Computed values

When a Ge dangling bond (backed by two Ge and one O) near the interface of SiO2 on Ge(001) (0.6 Å into the Ge from interface 1, total charge 0, reaction: Ge• + NH3 → Ge-NH2 + H) is calculated with RPBE (remark: one path at one site in one model; the bonds that change differ from those named; the released atom ends up bonded, not free; not checked against measurements), the TS energy referenced to the separated reactants, neutral dangling bond and gas-phase NH3 is 2.35 eV.
We ran RPBE on a Si dangling bond (backed by two O and one Si) near the interface of SiO2 on Si(110) (1.4 Å into the amorphous SiO2 from interface 1, total charge 0, reaction: Si• + NH3 → Si-NH2 + H) (remark: one path at one site in one model; the bonds that change differ from those named; the released atom ends up bonded, not free; only one step of a longer route, starting from an intermediate; not checked against measurements) and found that its TS energy referenced to the separated reactants, neutral dangling bond and gas-phase NH3 is 1.08 eV.